Calculations on atomic C adsorbed on Mo(321) precovered with 18.9 O per nm² (1.11 nm² cell) with optB88-vdW//rev-vdW-DF2 (remark: the same calculation in rev-vdW-DF2 missed its lab check on clean surfaces; the surface itself rearranges; the layer rearranges into a higher form than its reference, and a lower one may exist; the layer has a lower arrangement that the search missed; may include a further rebuilding of the surface) yield a ΔE_form (ref. CH4(g) and H2(g)) of 0.88 eV and a change in adsorption energy relative to the clean surface (positive = weaker binding) of -0.15 eV.